crystal  system  method  normal kinetic energy of the H atom at 1.63 fs [eV]  normal kinetic energy of the H atom at 3.59 fs [eV]  normal kinetic energy of the H atom at 6.4 fs [eV]  normal kinetic energy of the H atom at 13.51 fs [eV]  normal kinetic energy of the H atom at 23.12 fs [eV]  normal kinetic energy of the H atom at 32.08 fs [eV]
amino-functionalized m-HfO2(001) with bridging NH2 at 3.8 per nm² and bridging OH at 3.8 per nm²  recoil ejection of H from the surface, kick along the outward normal to the H atom, which has 1 H-O bond to the surface and lies 1.39 Å below the highest atom, 1.06 nm² cell at 0 K, one trajectory after a recoil of 6.002 eV  r2SCAN molecular dynamics  4.90  2.55  0.75  0.14  0.15  0.18